Relaxed structures from a DFT study of the aqueous cleavage of the Si-O bond of Si(CH3)(OH)2-OSiH3 (a cluster model of a low-k organosilicate) by F⁻; no further explicit waters

They can include metastable forms and fragments. Learned potentials proposed many of the starting structures.

The reactants' complex (1 C, 1 F, 8 H, 3 O and 2 Si atoms, charge -1, singlet), relaxed in B3LYP-D4 in a continuum of water:
15
pbc="F F F"
C -1.553 0.409 1.648
Si -0.096 0.21 0.536
O 0.68 1.637 0.246
O 1.05 -0.798 1.161
O -0.66 -0.411 -0.885
Si -0.209 -0.971 -2.362
F 3.011 0.811 0.882
H -2.294 1.091 1.199
H -1.247 0.823 2.622
H -2.045 -0.561 1.822
H 1.663 1.519 0.437
H 1.945 -0.332 1.135
H 0.633 -2.185 -2.222
H 0.558 0.065 -3.098
H -1.436 -1.307 -3.121

The products' complex (1 C, 1 F, 8 H, 3 O and 2 Si atoms, charge -1, singlet), relaxed in B3LYP-D4 in a continuum of water:
15
pbc="F F F"
C 0.892 1.312 -0.379
Si -0.821 1.46 0.31
O -1.67 2.417 -0.758
O -1.563 0.12 0.702
O -0.332 -2.036 1.1
Si 0.712 -2.556 -0.049
F -0.66 2.417 1.648
H 1.316 2.301 -0.616
H 1.56 0.818 0.344
H 0.888 0.712 -1.303
H -2.637 2.383 -0.7
H -0.83 -1.13 0.941
H 0.231 -2.225 -1.418
H 2.069 -1.961 0.108
H 0.846 -4.031 0.07

An intermediate (1 C, 1 F, 8 H, 3 O and 2 Si atoms, charge -1, singlet), relaxed in B3LYP-D4 in a continuum of water:
15
pbc="F F F"
C -1.588 -1.367 0.02
Si 0.123 -0.63 -0.229
O 1.197 -0.477 1.081
O 0.67 -0.284 -1.798
O -0.384 1.041 -0.021
Si 0.383 2.398 0.431
F 0.783 -2.309 -0.455
H -1.852 -2.028 -0.822
H -1.595 -1.995 0.927
H -2.374 -0.606 0.126
H 1.707 -1.288 1.219
H 1.064 -1.066 -2.211
H -0.393 3.576 -0.046
H 0.502 2.523 1.911
H 1.758 2.511 -0.134
